| Formula | Symmetry | Case | Method | Remark | Ionisation energy [eV] |
|---|---|---|---|---|---|
| RbNa2NiO2 | I4/mmm | (100) surface, ending in RbNa2NiO2 over RbNa2NiO2, from the bulk band edges | HSE06 | - | 3.4 |
| Y₂Mo₃O₁₂(001) slab | #32 | outermost layer O, subsurface Mo and O, from the bulk band edges | r2SCAN | - | 9.2 |
| K₂ReOCl₅(100) slab | #62 | outermost layer a half layer of O₂Cl₂, subsurface Re, 2 Cl, 2 K, Cl, 2 Cl, Cl, 2 K, 2 Cl, Re and O₂Cl₂, from the bulk band edges | HSE06 | - | 6.4 |
| GaAlN₂(112̄0) slab | #156 | outermost layer GaAlN₂, subsurface GaAlN₂, from the bulk band edges | HSE06 | - | 6.5 |
| Ba₂LaFe₃O₉(101̄1) slab | #164 | outermost layer FeO₂, subsurface LaO, FeO₂ and BaO, from the bulk band edges | HSE06 | - | 5.4 |
| GaAlSb₂(100) slab | #115 | outermost layer GaSb, subsurface AlSb, from the bulk band edges | HSE06 | - | 5.0 |
| K₂NdP₂S₇(102̄) slab | #14 | outermost layer K, subsurface S, from the bulk band edges | r2SCAN+rVV10 | 4f levels left out | 5.2 |
| BaCF(111) slab | #12 | outermost layer F, subsurface Ba, from the bulk band edges | HSE06 | - | 5.6 |
| AgMg2GaS4 | I-42m | (110) surface, ending in AgGaS2 over S, from the bulk band edges | r2SCAN | - | 6.5 |
| InSbS₄(001) slab | #10 | outermost layer 2 S, subsurface InSb, from the bulk band edges | HSE06 | - | 6.9 |
| M-LiTa₃O₈(010) slab | - | outermost layer 2 O, subsurface 2 O and Ta, from the bulk band edges | HSE06 | - | 8.9 |
| LiBiF₄(112) slab | #88 | outermost layer F, subsurface 2 F, from the bulk band edges | r2SCAN | - | 7.9 |